DFT results

At the DFT (LDA) level, a sheet of TlAsS2 (space group P-1) (2 layers) shows an electron effective mass m* of 0.35 m_e.
At the rev-vdW-DF2 level, Te4BiAs3Cl4 (space group Cm) shows an electron effective mass m* of 0.20 m_e.
According to HISS+SOC, Al5P4Sb (space group #82) (remark: doubtful) has an electron effective mass m* of 0.31 m_e.
According to DFT (LDA), a sheet of Sn4PtS10 (space group C2/m) (1 layer) has an electron effective mass m* of 0.46 m_e.
According to r2SCAN+D3(BJ), Sb2SSe2 (space group #160) has an electron effective mass m* of 0.22 m_e.
According to DFT-r2SCAN, LaAuO (space group #166) has an electron effective mass m* of 0.67 m_e.
At the r2SCAN+rVV10 level, Fr2NaAgS2 (space group #12) shows an electron effective mass m* of 0.37 m_e.
According to vdW-DF3-opt1, Cs6TeSO8F2 (space group #216) has an electron effective mass m* of 0.80 m_e.
At the DFT-PBEsol level, Cd2Zn8Se3S5Te2 (space group #5) shows an electron effective mass m* of 0.11 m_e.
At the DFT-PBEsol level, RbTl2F7 (space group #65) shows an electron effective mass m* of 0.40 m_e.
At the HISS level, K2MnHgCl6 (space group #2) (remark: not the ground state) shows an electron effective mass m* of 0.58 m_e.
According to DFT-r2SCAN, Ba3Lu2O6 (space group I4/mmm) has an electron effective mass m* of 1.13 m_e.
According to DFT-r2SCAN, a two-dimensional structure of Pb2SSe has an electron effective mass m* of 0.17 m_e.
At the MS1 level, NaCN4H3O (space group Pmma) shows an electron effective mass m* of 2.26 m_e.
According to DFT-r2SCAN, Zn2Ge2SbP3 (space group #5) (remark: doubtful) has an electron effective mass m* of 0.12 m_e.
According to sX-LDA, CsHgFCl2 (space group #11) has an electron effective mass m* of 0.49 m_e.